Computed values

crystal; case; method; remark; EA [eV]
titanium trichloride; two-dimensional structure, uniaxial strain of +1% parallel to the shortest primitive vector; r2SCAN; -; 5.23
bismuth oxybromide; two-dimensional structure; SCAN; -; 4.87
cadmium iodide; two-dimensional structure; HSE06@PBE; -; 3.59
Cd₂SSe; two-dimensional structure; PBEsol; doubtful; 4.58
Pb2SeTe; sheet, on the lattice of Sn2SeTe; r2SCAN; doubtful; 3.63
SnS; sheet; r2SCAN; doubtful: it relaxed to a cell whose proportions differ from the given one's by over 8%; 3.11
Sb₄SSeTe₄; two-dimensional structure, uniaxial strain of +1% parallel to the shortest primitive vector; PBEsol; doubtful; 4.16
BiSbTe₃; two-dimensional structure; HSEsol; -; 4.31
titanium tin selenide (TiSn₂Se₆); two-dimensional structure, biaxial in-plane strain ε = +4%; BLYP; -; 5.59
tin indium bismuth telluride (SnInBiTe₄); two-dimensional structure, uniaxial strain of +2% parallel to the shortest primitive vector; AM05; doubtful; 4.77
Sn₂S₃Se; two-dimensional structure; HSE06; -; 5.00
Ge₂SeTe; two-dimensional structure, uniaxial strain of +1.5% parallel to the shortest primitive vector; PBEsol; doubtful; 3.74
W₂S₃Te; two-dimensional structure; r2SCAN+rVV10; doubtful; 4.32
Ge₂SSe₃; two-dimensional structure; r2SCAN; doubtful; 5.83
InSiTe₃; two-dimensional structure, biaxial in-plane strain ε = +1.5%; r2SCAN; -; 4.50
tungsten molybdenum sulfide (WMo₂S₆); two-dimensional structure, biaxial in-plane strain ε = +1.5%; HSE06; -; 4.45